First-principles data

formula; system; theory; remark; result
Ca–Se pair (neutral atoms, isolated); lowest electronic state found, positive when Se carries the partial positive charge; scalar-relativistic r²SCAN; -; "dipole moment (0.25 Å apart) -1.58 D; dipole moment (0.3 Å apart) -2.60 D; dipole moment (0.35 Å apart) -3.09 D; dipole moment (0.4 Å apart) -3.90 D; dipole moment (0.45 Å apart) -1.63 D; dipole moment (0.5 Å apart) -2.40 D"
gaseous RhCl; name: rhodium monochloride; ωB97M-V without VV10//ωB97X-D3(BJ); -; dipole moment 5.48 D
gaseous SbCl2I; name: dichloroiodoantimony; ωB97M-V without VV10//ωB97X-D3(BJ); -; dipole moment 2.21 D
gaseous Rh(SiH3)(CO)4; -; ωB97X-D3(BJ); -; dipole moment 1.21 D
H–Zr pair (neutral atoms, isolated); lowest electronic state found, positive when Zr carries the partial positive charge; scalar-relativistic r²SCAN; -; "dipole moment (0.6 Å apart) 0.47 D; dipole moment (0.7 Å apart) 0.68 D; dipole moment (0.8 Å apart) 0.82 D; dipole moment (0.9 Å apart) 0.92 D; dipole moment (1 Å apart) 0.98 D; dipole moment (1.1 Å apart) 1.01 D"
gaseous TaCl(OMe); name: chloro(methoxo)tantalum; ωB97M-V without VV10//ωB97X-D3(BJ); "a ground state's spin is unsure; spin-contaminated"; dipole moment 3.56 D
gaseous MoO2FCl; name: chlorofluorodioxomolybdenum; ωB97M-V without VV10//ωB97X-D3(BJ); -; dipole moment 0.98 D
gaseous MoO(NMe2); name: (dimethylamido)oxomolybdenum; ωB97M-V without VV10//ωB97X-D3(BJ); -; dipole moment 4.28 D
gaseous SiHCl2SiCl3; -; ωB97X-D3(BJ); -; dipole moment 0.90 D
gaseous RuH(cymene)I; cymene: p-cymene; ωB97X-D3(BJ); -; dipole moment 6.71 D
gaseous RhCp(NH3); name: ammine(cyclopentadienyl)rhodium; ωB97M-V without VV10//ωB97X-D3(BJ); -; dipole moment 5.07 D
gaseous NbClI4; -; ωB97X-D3(BJ); -; dipole moment 0.42 D